Computed values

crystal; theory; closest Mo separation at the diffusion saddle point (lowest-barrier hop) [Å]; transition-state height above the clean surface's topmost atom, for the lowest-barrier hop [Å]; q_Bader at the saddle point of the easiest hop [e]; magnitude of the adatom's Hirshfeld magnetic moment (spin only) at the easiest hop's transition state [Bohr magnetons]
a single Ir adatom on Mo(110); r2SCAN+rVV10; 2.37; 1.84; -0.84; 0.00